{"compound": "diffusion of the pair of substitutional Zr and a vacancy on Al sites along the Σ5 (310)[001] symmetric tilt grain boundary in CsCl-type IrAl", "method": "RPBE", "remark": "not checked against measurements; a path might leave an antisite behind", "migration barrier Em, [1-30] direction [eV]": 5.24, "lowest-direction migration energy relative to bulk [eV]": 0.00, "migration barrier in the easiest direction minus the bulk's, plus the segregation energy [eV]": -1.86}
{"compound": "one additional C atom incorporated in an amorphous Ru80P20 matrix", "system": "in one cell, at the highest saddle of the easiest endless path, with nearby atoms Ru 1.87, Ru 1.88, Ru 2.03, Ru 2.05 Å away", "method": "DFT (r2SCAN)", "remark": "a learned potential made the glass; no mode is imaginary here, as the unstable one also moves the host", "vibrational frequency ν_min of C (lowest of 3 modes, fixed host) [cm^-1]": 325, "vibrational wavenumber of C in the frozen host (intermediate of three modes) [cm^-1]": 424, "wavenumber of the highest of three localised carbon modes in a rigid host [cm^-1]": 928}
{"compound": "cubic O3Y2", "space_group": "Ia-3", "system": "zinc substitutional on yttrium (Zn(Y)), Y site with 6 O ligands, mean bond length 2.28 Å, net spin moment 1 μB when the charge is 0 and 0 μB when it is -1", "method": "hybrid DFT (HSE06)", "remark": "the same atoms are lower as another defect; the host also self-traps holes; such energies were too low in their lab check", "photon energy of vertical emission on hole capture at charge -1, if radiative [eV]": 0.10, "E_opt (vertical), hole photoionization to the valence band from charge 0 [eV]": 2.31}
{"compound": "amorphous Ga-Zn-O with Ga:Zn = 5:1", "system": "Ga atom (bonded to 4 O at 1.83 to 1.85 Å), melt-quench model no. 8, without defects", "method": "HSE06 on r2SCAN geometries", "remark": "such values missed their lab check; a learned potential made the glass", "gallium-71 quadrupolar coupling C_Q [MHz]": -19.2}
{"compound": "amorphous Ga-Zn-O with Ga:Zn = 1:2", "system": "O atom (bonded to 2 Ga and 1 Zn at 1.85 to 1.93 Å), melt-quench model no. 6, without defects", "method": "HSE06 on r2SCAN geometries", "remark": "such values missed their lab check; a learned potential made the glass", "C_Q (e²qQ/h) of ¹⁷O [MHz]": 2.81}
{"compound": "hydroxylated monoclinic HfO2(001), with 7.6 bridging OH per nm²", "system": "N atom (bonded to 3 H, and to Hf of the surface; donating an H bond to O) of intact adsorbed NH3, coverage 0.95 per nm²", "method": "r2SCAN ΔSCF on r2SCAN+rVV10 geometries", "remark": "not checked against measurements", "N 1s chemical shift referenced to the nitrogen atom bonded to 3 H in the free NH3 molecule [eV]": -0.26, "initial-state N 1s chemical shift referenced to N bonded to 3 H atoms in the free NH3 molecule [eV]": 1.66, "core-hole screening part of the N 1s CLS relative to N coordinated to 3 H in an isolated NH3 molecule [eV]": -1.92}
{"compound": "layered Ruddlesden-Popper perovskite Ba2ZrO4", "system": "(001) thin film, 0% in-plane biaxial strain, P42/ncm, ideal Ruddlesden-Popper setting with a ≤ b", "method": "DFT (PBEsol)", "remark": "the same calculation in r2SCAN+rVV10 missed its lab check; functionals give different space groups; r2SCAN+rVV10 missed a lab check of how strain shifts anatase's soft mode", "soft-mode fraction of the ionic dielectric constant along a": 0.66, "soft-mode fraction of the ionic dielectric constant along b": 0.66}
{"compound": "clean β-Si3N4(10-10) surface", "system": "N atom (bonded to 2 H and C, and to Si of the surface) of intact adsorbed aniline, areal coverage of 0.76 per square nanometer", "method": "HSE06 ΔSCF on r2SCAN+rVV10 geometries", "remark": "not checked against measurements; at best metastable, as a reacted form is lower; a bond of the surface opens", "N 1s binding energy shift relative to N bonded to 2 H and C in gas-phase aniline [eV]": 3.42}
{"compound": "the gas-phase ion-pair formation e⁻ + TeCl(NHtBu) → TeCl⁻ + NHtBu⁺ (rearranged) + e⁻", "method": "ωB97M-V//ωB97X-D3(BJ)", "remark": "not checked against measurements", "thermodynamic energy threshold E_thr at 0 K [eV]": 4.83}
{"compound": "corundum (Al2O3)", "system": "zinc–zirconium defect pair (Zn(Al)–Zr(Al)), charge -1, spin 1/2, about C1 symmetry, nucleus: Al with 6 O at 1.85 to 2.01 Å, 3.52 Å from the atom with the most spin", "method": "PBEsol on HSE06 geometries", "remark": "the isotropic part lacks core polarization", "²⁷Al Fermi contact coupling A_iso [MHz]": 25.3, "²⁷Al anisotropic hyperfine constant b (A∥ = a + 2b) [MHz]": 1.42}
{"compound": "amorphous Ga-Zn oxide (Ga:Zn = 1:1)", "system": "Ga atom (bonded to 4 O; 3.90 Å from the defect) at interstitial H (charge -1; as H on metal; nearest metals Zn at 1.6 Å, Ga at 1.8 Å, Zn at 2.4 Å, Ga at 3.0 Å and Zn at 3.1 Å)", "method": "HSE06 on r2SCAN geometries", "remark": "such values missed their lab check; a learned potential made the glass; usually not the lowest form at this charge", "gallium-71 quadrupolar coupling C_Q [MHz]": 10.0}
{"compound": "the reaction CH3OH* → CH2OH* + H* on Mo(110) precovered with 10.7 O per nm²", "system": "1.12 nm² cell", "method": "harmonic transition-state theory on rev-vdW-DF2", "remark": "this method missed its lab check on clean surfaces' barriers; the layer has a lower arrangement that the search missed", "log10 k_fwd (s⁻¹) at 200 °C": 1.2, "log10 k_fwd (s⁻¹) at 300 °C": 3.1, "log10 k_fwd (s⁻¹) at 400 °C": 4.4}